- orthorhombic Mn<sub>2</sub>Pd<sub>2</sub>Pt (Immm): r2SCAN max. atomic-sphere spin moment m<sub>s</sub> 4.08 μB
- Rb4RuO5 (C2): r2SCAN max. atomic-sphere spin moment m<sub>s</sub> 0.87 μB